First-principles data

We ran r2SCAN with half a core hole on an O atom (neighbours Zn at 1.89 Å (which has 4 O), In at 2.04 Å (6 O), In at 2.04 Å (5 O)) in amorphous InGaZnO4 quenched at 3 K/ps (quenched structure 1, no defects, broadening of 1 eV, energy axis shifted so the ZnO peak matches experiment) (remark: such values missed their lab check; a learned potential made the glass) and found that its onset energy of the oxygen K-edge NEXAFS spectrum at the 0.25 Mb level is 531.51 eV, its normalized first moment of the O K-edge XAS spectrum over 528–548 eV is 538.72 eV, its energy of the 1st of 3 peaks in the oxygen K-edge X-ray absorption spectrum is 534.3 eV, its O K-edge XAS peak position (peak 2 of 3) is 536.9 eV and its O K-edge photoabsorption peak location (no. 3 of 3) is 539.1 eV.